Relaxed structures from a DFT study of Mg on Ga's site next to Sn on Ga's site in GaAs (F-43m)

They can include metastable forms, forms that only their symmetry keeps from distorting, and reference structures, such as a clean host or a free molecule. Many lattices were held, and may come from another functional. Learned potentials proposed many of the starting structures, and made any amorphous part.

A supercell with the defect (108 As, 106 Ga, 1 Mg and 1 Sn atoms), relaxed in r2SCAN:
216
Lattice="0 0 -17.0037 17.0042 0 0 0 -17.0043 0" pbc="T T T"
Mg 16.965 -16.965 -16.968
Ga 2.844 -14.148 -16.97
Ga 8.51 -8.51 -17.002
Ga 5.712 -5.712 -16.978
Ga 14.148 -2.844 -16.971
As 7.095 -15.576 -15.583
As 12.762 -15.587 -15.589
As 9.922 -12.751 -15.585
As 15.587 -12.762 -15.588
As 4.274 -12.728 -15.585
As 1.416 -9.923 -15.587
As 7.093 -9.916 -15.584
As 12.751 -9.922 -15.585
As 4.252 -7.096 -15.584
As 9.916 -7.093 -15.584
As 15.576 -7.095 -15.583
As 7.096 -4.252 -15.585
As 12.728 -4.274 -15.585
As 9.923 -1.416 -15.587
As 1.468 -15.526 -15.536
As 1.333 -4.321 -15.505
As 15.526 -1.469 -15.535
As 4.322 -1.333 -15.505
Ga 0.027 -14.154 -14.155
Ga 5.671 -14.16 -14.166
Ga 11.345 -14.176 -14.175
Ga 2.837 -11.335 -14.164
Ga 8.507 -11.338 -14.167
Ga 14.176 -11.344 -14.175
Ga -0.001 -8.51 -14.17
Ga 5.675 -8.509 -14.161
Ga 11.338 -8.507 -14.167
Ga 8.51 -5.675 -14.161
Ga 14.161 -5.67 -14.166
Ga 11.335 -2.837 -14.164
Ga 8.51 0.001 -14.17
Ga 14.154 -0.027 -14.155
Ga 2.818 -16.932 -14.118
Ga 2.853 -5.697 -14.14
Ga 5.697 -2.854 -14.14
Ga 16.932 -2.818 -14.118
As 9.921 -15.585 -12.752
As 15.587 -15.587 -12.762
As 12.755 -12.755 -12.754
As 9.92 -9.92 -12.751
As 15.585 -9.921 -12.752
As 1.414 -1.414 -12.751
As 4.28 -15.573 -12.717
As 7.089 -12.75 -12.75
As 1.417 -12.73 -12.73
As 4.253 -9.918 -12.749
As 1.413 -7.095 -12.742
As 7.086 -7.086 -12.75
As 12.75 -7.089 -12.75
As 4.25 -4.25 -12.743
As 9.919 -4.253 -12.749
As 15.573 -4.28 -12.717
As 7.095 -1.413 -12.742
As 12.73 -1.417 -12.73
Ga 5.681 -17.002 -11.316
Ga 16.997 -16.997 -11.337
Ga 2.834 -14.158 -11.326
Ga 8.506 -14.169 -11.336
Ga 14.175 -14.175 -11.341
Ga 0 -11.326 -11.323
Ga 5.671 -11.336 -11.333
Ga 11.34 -11.34 -11.337
Ga 2.837 -8.509 -11.328
Ga 8.505 -8.505 -11.333
Ga 14.169 -8.506 -11.336
Ga 5.673 -5.673 -11.329
Ga 11.336 -5.671 -11.333
Ga 17.002 -5.681 -11.316
Ga 2.826 -2.826 -11.331
Ga 8.509 -2.837 -11.328
Ga 14.159 -2.834 -11.326
Ga 11.326 0 -11.323
As 1.416 -15.585 -9.919
As 7.093 -15.583 -9.912
As 12.753 -15.585 -9.92
As 9.92 -12.752 -9.919
As 15.585 -12.753 -9.919
As 4.254 -12.748 -9.914
As 1.418 -9.916 -9.911
As 7.087 -9.919 -9.918
As 12.752 -9.92 -9.919
As 4.252 -7.086 -9.917
As 9.919 -7.087 -9.918
As 15.583 -7.093 -9.912
As 1.417 -4.252 -9.917
As 7.086 -4.252 -9.917
As 12.748 -4.254 -9.914
As 4.252 -1.417 -9.917
As 9.916 -1.417 -9.911
As 15.585 -1.416 -9.919
Ga 2.833 -17.001 -8.502
Ga 8.505 -17.002 -8.501
Ga 14.169 -17.002 -8.502
Ga 5.67 -14.167 -8.501
Ga 11.338 -14.169 -8.504
Ga 17.002 -14.169 -8.502
Ga 2.835 -11.336 -8.5
Ga 8.504 -11.337 -8.502
Ga 14.169 -11.338 -8.503
Ga 5.67 -8.504 -8.501
Ga 11.337 -8.504 -8.502
Ga 17.002 -8.505 -8.501
Ga 2.834 -5.67 -8.503
Ga 8.504 -5.67 -8.501
Ga 14.167 -5.67 -8.501
Ga 5.67 -2.834 -8.503
Ga 11.336 -2.835 -8.5
Ga 17.001 -2.833 -8.502
As 4.251 -15.584 -7.087
As 9.915 -15.584 -7.09
As 15.586 -15.586 -7.085
As 7.085 -12.751 -7.085
As 12.751 -12.751 -7.087
As 1.416 -12.749 -7.088
As 4.253 -9.921 -7.086
As 9.919 -9.919 -7.085
As 15.584 -9.915 -7.09
As 1.419 -7.092 -7.092
As 7.087 -7.087 -7.086
As 12.751 -7.085 -7.085
As 4.253 -4.253 -7.09
As 9.922 -4.253 -7.086
As 15.584 -4.251 -7.087
As 1.415 -1.415 -7.087
As 7.092 -1.419 -7.092
As 12.75 -1.416 -7.088
Ga 5.686 -16.997 -5.687
Ga 11.326 -17 -5.68
Ga 2.83 -14.167 -5.671
Ga 8.504 -14.167 -5.669
Ga 14.167 -14.167 -5.669
Ga 5.668 -11.338 -5.667
Ga 11.336 -11.336 -5.669
Ga 17 -11.326 -5.68
Ga 2.832 -8.512 -5.675
Ga 8.504 -8.503 -5.668
Ga 14.167 -8.504 -5.669
Ga 5.67 -5.669 -5.675
Ga 11.338 -5.668 -5.667
Ga 16.997 -5.686 -5.687
Ga 2.835 -2.835 -5.682
Ga 8.512 -2.832 -5.675
Ga 14.167 -2.83 -5.671
Ga -0.002 0.002 -5.667
As 1.41 -15.575 -4.256
As 7.087 -15.584 -4.253
As 12.732 -15.584 -4.273
As 4.249 -12.752 -4.252
As 9.918 -12.751 -4.253
As 15.584 -12.732 -4.273
As 1.417 -9.921 -4.253
As 7.086 -9.92 -4.253
As 12.751 -9.918 -4.253
As 4.257 -7.098 -4.264
As 9.92 -7.086 -4.253
As 15.584 -7.087 -4.253
As 1.416 -4.273 -4.285
As 7.098 -4.257 -4.264
As 12.753 -4.249 -4.252
As 4.273 -1.416 -4.285
As 9.921 -1.417 -4.253
As 15.575 -1.41 -4.256
Ga 2.87 -16.993 -2.885
Ga 2.811 -5.705 -2.872
Ga 16.993 -2.87 -2.885
Ga 5.705 -2.811 -2.872
Ga 8.512 -16.997 -2.84
Ga 14.154 -16.971 -2.844
Ga 5.668 -14.168 -2.834
Ga 11.337 -14.166 -2.838
Ga 16.971 -14.154 -2.844
Ga 2.827 -11.344 -2.83
Ga 8.503 -11.337 -2.836
Ga 14.166 -11.336 -2.838
Ga 5.668 -8.51 -2.835
Ga 11.337 -8.503 -2.836
Ga 16.997 -8.511 -2.84
Ga 8.511 -5.668 -2.835
Ga 14.168 -5.668 -2.834
Ga 11.344 -2.827 -2.83
As 1.37 -1.37 -1.556
As 15.53 -15.53 -1.475
As 4.346 -4.346 -1.496
As 4.242 -15.577 -1.418
As 9.923 -15.586 -1.417
As 1.415 -12.76 -1.417
As 7.087 -12.751 -1.418
As 12.732 -12.732 -1.42
As 4.252 -9.922 -1.419
As 9.916 -9.916 -1.42
As 15.586 -9.923 -1.417
As 1.415 -7.094 -1.418
As 7.099 -7.099 -1.423
As 12.751 -7.087 -1.418
As 9.922 -4.252 -1.419
As 15.577 -4.242 -1.418
As 7.094 -1.415 -1.418
As 12.76 -1.415 -1.417
Ga 5.695 -16.967 -0.025
Ga 11.347 -17.002 0
Ga 8.511 -14.163 -0.002
Ga 14.157 -14.157 -0.033
Ga 5.683 -11.325 0.002
Ga 11.327 -11.327 -0.002
Ga 17.002 -11.347 0
Ga 2.833 -8.514 0
Ga 14.163 -8.511 -0.002
Ga 11.325 -5.682 0.001
Ga 16.967 -5.696 -0.025
Sn 2.832 -2.832 -0.028
Ga 8.515 -2.833 0
